Computed values

[DFT-LDA] Cd1 Se2 Te1 Zn2 (Cmc21): lowest optical phonon at the zone centre (negative if imaginary) = 40.43 cm⁻¹
[r²SCAN] AuSn2In (I-4m2), on the lattice of AuAg2In: lowest optical phonon at the zone centre (negative if imaginary) = 80.66 cm⁻¹
[PET-OMAD-S (machine-learned potential)] Ca2 H2 Se1 (I4/mmm): bulk modulus = 59 GPa
[BEEF-vdW] Ta1 Ti2 W2 (I4/mmm): volume = 16.8 Å³/atom
[HSE] Cl6 In2 Pb1 Sr1 (R3): calculated smallest direct gap = 4.358 eV
[PET-OMat-S (machine-learned potential)] Ge1 Hg1 Rb2 Se4 (I-42m): lowest optical phonon at the zone centre (negative if imaginary) = 35.57 cm⁻¹
[mBJ] In1 N4 Sc1 Y2 (Cmmm): electron effective mass = 0.40 m_e
[r2SCAN+D3(BJ)] Bi1 S1 Sb1 Se1 Te1 (Cm), +2% biaxial strain in the (100) plane: lowest optical phonon at the zone centre (negative if imaginary) = -45.68 cm⁻¹
[DFT-LDA] Cd1 S3 Se1 Zn3 (R3m) (remark: without LO-TO splitting): highest zone-center phonon = 350 cm-1
[r2SCAN+SOC] Mo5 Ti3 (Amm2): formation energy = -0.09 eV/atom
[PET-MAD-S 1.6 (machine-learned potential)] cadmium diarsenide (I4122), -2% biaxial strain in the (001) plane: energy relative to the unstrained cell = 3.974 meV/atom, mean in-plane stress, positive in tension = -1.244 GPa
[HSE] CaTlO6Cl (P312): calculated smallest direct gap = 2.644 eV